compound & space group & method & remark & ΔH$_{f}$ [eV atom⁻¹] \\
\hline
Ru$_{4}$Pt$_{3}$ & Imm2, #44 & PET-OMat-S (machine-learned potential) & - & 0.0 \\
ScPd$_{5}$Al$_{4}$ & P4/mmm, #123 & HSE06 hybrid DFT & - & -1.0 \\
NbSnSe4 & C2/m & r²SCAN+D3(BJ) & - & -0.6 \\
ScPb & Pnma, #62 & DFT-LDA & doubtful: it includes the strain energy of another functional's geometry & -0.4 \\